Au3Mg2Zn in P-3m1
functional: DFT (PBE)
remark: doubtful: it includes the strain energy of another functional's geometry
energy of mixing from AuZn and AuMg in the Pm-3m structure: -5.157 meV/atom

Au<sub>3</sub>MgZn<sub>2</sub> in P-3m1
functional: DFT-LDA
remark: doubtful: it includes the strain energy of another functional's geometry
energy of mixing from AuZn and AuMg in the Pm-3m structure: -16.24 meV/atom